Compound & Space group & Functional & Result \\
\hline
TlCaTiBr6 & C2/c & r²SCAN+U+rVV10 & modulus of the Ti atomic spin moment with SO coupling 0.89 μB; net spin moment μ$_{S}$ from a spin-orbit calculation 1.00 μB per formula unit \\
CaCe$_{2}$Cs$_{2}$S$_{6}$ & No. 12 & r²SCAN+rVV10 & Ce–S nearest-neighbor distance 2.73 Å; Ca–S nearest-neighbor distance 2.84 Å; Cs–S nearest-neighbor distance 3.50 Å \\
MgMnAu2 & P4/mmm & r²SCAN & wavelength of the reflectance dip 660 nm; dip reflectance 60 % \\
In$_{5}$Sn & No. 12 & r²SCAN & Im ε$_{inter}$ at ħω = 3 eV 6.2; Im ε$_{inter}$ at ħω = 5 eV 1.2 \\